formula  symmetry  system  functional  result
tetragonal Fe₂CrCSn  P4/mmm  -  HSE06  net magnetic moment μ 1.38 Bohr magnetons per atom
cubic Ru₃Ti  Pm3̄m  -  HSE06  N(E) within ~0.2 eV of EF 0.860 states/eV per atom; average band velocity magnitude at EF 5.873 10⁵ m/s; Hill Young's modulus EH 336.3 GPa; elastic stiffness coefficient c11 403.9 GPa; elastic stiffness coefficient c12 221.8 GPa; elastic stiffness coefficient c44 163.3 GPa
rhombohedral PdSrBr₆  R3̄  -  r²SCAN  enthalpy of formation -1.16 eV atom⁻¹
cubic CdKRbTe  F4̄3m  -  GGA-PBEsol  enthalpy of formation -0.56 eV atom⁻¹
orthorhombic Al₂In₂NSb₃  Pmm2  -  MS1  volume 26.1 Å^3/atom
Hg3Be2S5  R3m  -3% uniaxial strain along [0001], other dimensions held  r²SCAN  average nearest-neighbor distance 2.251 Å; d_min(Be–first shell) 2.009 Å; maximum first-shell Be–neighbour separation r_max 2.289 Å
rhombohedral Zn₃HgS₂Se₂  R3m  -  r²SCAN  orientationally averaged effective hole mass (harmonic average) 0.304 m_e
rhombohedral Sn₃In₂Pd₃  R3̄m  -  HSE06  lowest zone-center optical phonon frequency (negative if imaginary) -74.65 cm-1
monoclinic PbSi₃C₂Ge₂  Cm  under an applied pressure of 1.5 GPa  LDA  volume 17.1 Å^3/atom
orthorhombic Pb₂CdMgO₄  Pmm2  -  r2SCAN+D3(BJ)  enthalpy of formation -1.46 eV atom⁻¹
tetragonal In₂AuAgTe₄  I4̄2m  -  TASK  theoretical bandgap 0.29 eV
tetragonal Al₃Cu₃SiSe₈  P4̄  -  PET-MAD-S 1.6 (machine-learned potential)  volume 22.4 Å^3/atom
ScMn2Al5  I4/mmm  +1.6% biaxial strain in the (001) plane  PET-OMat-S (machine-learned potential)  volume 15.6 Å^3/atom
tetragonal Ag₅Hf  P4/mmm  -  TM  N(E) within ~0.2 eV of EF 0.555 states/eV per atom
rhombohedral GaZr₂B  R3̄m  ε_biax = +0.5% in the (112̄0) plane  MS0  N(E) within ~0.2 eV of EF 0.453 states/eV per atom; average band velocity magnitude at EF 4.814 10⁵ m/s
ordered W₀.₅Mo₀.₅S₂  -  sheet  GFN1-xTB (tight binding)  theoretical bandgap 1.66 eV